| Crystal | Space group | Method | Remark | Formation energy [eV per atom] |
|---|---|---|---|---|
| ordered Ta₀.₅Nb₀.₅MoAs₄ | Pm, monoclinic | PBEsol | - | -0.42 |
| HgLi₂Br₄ | I-4, tetragonal | PBEsol | - | -1.19 |
| AuMn₄C₂As | P-6m2, hexagonal | HSE06 | doubtful: it includes the strain energy of another functional's geometry | 0.24 |
| In₂Ti₆N | Fm-3m, cubic | PBEsol | - | -0.61 |
| vacancy-ordered double perovskite Cs₂TeBr₆ | - | SevenNet-0 (machine-learned potential) | - | -1.24 |
| PbMg₂SiP₄ | I-4, tetragonal | HSE06 | - | -0.32 |
| CuRb₂Cl₂Br₂ | Cmce, orthorhombic | PET-OMat-S (machine-learned potential) | - | -1.40 |
| ordered Ba₀.₅Sr₀.₅Au₂ | Immm, orthorhombic | r2SCAN+SOC | doubtful: it includes the strain energy of another functional's geometry | -0.78 |